Relaxed structures from a DFT study of a free-standing 1.1 nm thick (100) film of AuAl2 (Fm-3m); 7 atomic layers, both faces Al-terminated

They can include metastable forms, forms that only their symmetry keeps from distorting, and reference structures, such as a clean host or a free molecule. Many lattices were held, and may come from another functional.

A film (8 Al and 3 Au atoms), relaxed in PBEsol:
11
Lattice="4.2457 0 0 0 4.2457 0 0 0 24" pbc="T T F"
Al 2.123 0 7.504
Al 0 2.123 7.504
Au 0 0 8.995
Al 2.123 0 10.468
Al 0 2.123 10.468
Au 2.123 2.123 12
Al 2.123 0 13.532
Al 0 2.123 13.532
Au 0 0 15.005
Al 2.123 0 16.496
Al 0 2.123 16.496

A film (8 Al and 3 Au atoms), relaxed in r2SCAN:
11
Lattice="4.2457 0 0 0 4.2457 0 0 0 24" pbc="T T F"
Al 2.123 0 7.509
Al 0 2.123 7.509
Au 0 0 8.982
Al 2.123 0 10.47
Al 0 2.123 10.47
Au 2.123 2.123 12
Al 2.123 0 13.53
Al 0 2.123 13.53
Au 0 0 15.018
Al 2.123 0 16.491
Al 0 2.123 16.491
